First-principles data

Task: estimate the r²SCAN+rVV10 result for Sr2CdSbP in Cmc21.
Answer: nearest-neighbour Cd–P distance 2.66 Å, nearest-neighbour Cd–Sb distance 2.96 Å and nearest-neighbour Sr–P distance 2.98 Å

Q: What does r2SCAN give for ScHfZr4Si4 in P4/m?
A: The N(E$_{F}$) is 0.61 per eV per atom.

Task: estimate the r²SCAN+U result for CrO6PrTe in #163.
Answer: effective mass of electrons 0.87 m_0

Task: estimate the r2SCAN result for F$_{12}$Fr$_{2}$NaRh$_{3}$ in R$\bar{3}$m.
Answer: energy above the convex hull 0.0 meV/atom, D$_{calc}$ 5.55 g/cm³ and SOC-corrected formation energy -2.268 eV/atom

Q: What does r²SCAN+rVV10 give for ordered Rb$_{0.5}$Na$_{0.5}$TlI$_{2}$ in P2/m?
A: The electron occupation of the 4p subshell per rubidium atom is 6.0, the occupied Rb 4p band center relative to the valence band maximum is -10.01 eV, the electron occupation of the 6s subshell per thallium atom is 2.0, the occupied Tl 6s band center relative to the valence band maximum is -4.00 eV, the electron occupation of the 6p subshell per thallium atom is 0.9 and the electron occupation of the 5p subshell per iodine atom is 5.5.

Task: estimate the r2SCAN result for As$_{2}$HfScTi$_{2}$ in I4mm (remark: metallic, and in good metals electrons carry most of the heat).
Answer: ratio of bulk to shear moduli (K/G) 1.65, compressional wave velocity 5.65 km/s, v$_{t}$ 3.27 km/s, average acoustic velocity 3.63 km/s, Debye temperature θ$_{D}$ 416 K and minimum lattice thermal conductivity 1.0 W m-1 K-1

Q: What does r2SCAN give for AgCa$_{3}$Zn$_{3}$ in C2/m?
A: The unscreened Drude plasma frequency ħω_p is 4.01 eV, the smallest eigenvalue of the unscreened plasma frequency tensor is 2.92 eV, the lowest plasmon excitation energy is 10.64 eV, the −Re(ε)/Im(ε) at a wavelength of 633 nm is 1.3, the α$_{s}$ (opaque sample) is 25 % and the VLT (10 nm film) is 41 %.

Task: estimate the r2SCAN result for Fe$_{4}$MnTa in F$\bar{4}$3m.
Answer: normalized volume derivative of the magnetic moment, (V/M)(dM/dV) 0.92 and bulk modulus of elasticity 175 GPa

Q: What does r2SCAN give for Ag$_{2}$PrSi$_{2}$ in I4/mmm?
A: The bulk modulus K is 101 GPa.

Task: estimate the r2SCAN result for IrRh$_{2}$Ta in P4/mmm.
Answer: ε$_{1}$ at 633 nm 24 and imaginary part of the dielectric function at 633 nm 30

Task: estimate the HSE06 result for TbFeO3 in Pnma (remark: 4f levels left out).
Answer: computed minimum direct energy gap 3.64 eV

Q: What does r²SCAN+rVV10 give for I$_{6}$Sn$_{2}$Sr in C2/m?
A: The elastic constant C$_{46}$ is 1.2 GPa.